Calculated properties

1. reaction Cu(CO)3(g) → Cu(CO)2(g) + CO(g): ωB97M-V//ωB97X-D3(BJ) (remark: not checked against measurements) bond dissociation energy D_0 0.83 eV
2. tetragonal (P42/nmc) ZrO2 with La on 6.25% of the cation sites and compensating vacancies on 1.56% of the O sites, with the dopants filling adjacent cation planes in turn, normal to the polar phase's c axis, stress-free, Zr30La2O63 cell: GGA-PBEsol (remark: not checked against measurements) mean electronic dielectric constant 5.54
3. β-Si3N4(0001) with 6.0 NH2 and 6.0 NH per nm², reaction N-SiH(NMe2)2* + H → N-SiH(NMe2)(NMeCH2)* + H2 (hydrogen abstraction by a radical; following N-H* + SiH(NMe2)3 → N-SiH(NMe2)2* + HNMe2; the grafted Si is bonded to one NH of the surface), 1.50 nm² cell: r²SCAN+rVV10 (remark: not checked against measurements) adsorption energy of the reactant before it reacts (negative values mean binding) -0.11 eV, overall reaction energy, from separated reactants to separated products -0.61 eV, E(adsorbed products) − E(separated reactants), before desorption -0.65 eV, desorption energy of the gaseous product 0.03 eV
4. polar orthorhombic (Pca21) Hf0.5Zr0.5O2 with Lu on 6.25% of the cation sites and compensating vacancies on 1.56% of the O sites, stress-free, one quasi-random Hf15Zr15Lu2O63 cell, uniform polarization reversal through the tetragonal structure: r²SCAN+rVV10 volume per cation at the transition state 33.69 Å3, calculated bandgap energy (at the transition state) 4.19 eV
5. Cu_i in amorphous LaAlO3, midgap Fermi level: r2SCAN meta-GGA (remark: not checked against measurements; a learned potential made the glass) thermodynamically stable charge state 1 e
6. amorphous In-Ga-Zn oxide (In:Ga:Zn = 1:3:2), Zn atom (bonded to 4 O and 1 H; to 4 O without the defect; 1.76 Å from the defect) at interstitial H (charge -1; as H on metal; nearest metals Ga at 1.6 Å, Zn at 1.8 Å, Ga at 3.0 Å, Ga at 3.3 Å and Zn at 3.4 Å): r2SCAN meta-GGA (remark: such values missed their lab check; a learned potential made the glass; usually not the lowest form at this charge) zinc-67 quadrupolar coupling C_Q -19.8 MHz, asymmetry parameter of the nuclear quadrupole interaction 0.53
7. (21-32) twin-matrix interface in HCP titanium: PBEsol + Landauer transport (remark: the same calculation in r2SCAN missed its lab check; its magnetic state is unsure) RA of the spin-up channel alone 4.83 fΩ m², AR_↓ 4.83 fΩ m²
8. *SiCl4 → *SiCl3 + *Cl on CoSi2(111) (Si-terminated): harmonic transition-state theory on RPBE//rev-vdW-DF2 (remark: the reactant is unbound in this method, so this means little) log₁₀ of the forward rate constant kf (s⁻¹) at 200 °C -2.4, log₁₀ of the forward rate constant kf (s⁻¹) at 300 °C 0.2, log₁₀ of the forward rate constant kf (s⁻¹) at 400 °C 2.0